Formula  System  Method  Remark  Quadrupole coupling C_Q of ¹⁷O [MHz]
a-InGaZnO (In:Ga:Zn = 2:1:3)  O atom (bonded to 3 In and 1 Zn; 2.77 Å from the defect) at an O vacancy (charge 0; the missing O was bonded to 2 In and 2 Zn; nearest metals Zn at 1.4 Å, In at 1.8 Å, Zn at 1.9 Å, In at 2.5 Å and In at 3.5 Å)  HSE06 on r²SCAN geometries  such values missed their lab check; a learned potential made the glass  3.21
amorphous In-Ga oxide (In:Ga = 1:2)  O atom (bonded to 1 In and 3 Ga at 1.84 to 2.38 Å), defect-free, quenched sample 8  r²SCAN with semicore states  such values missed their lab check; a learned potential made the glass  3.14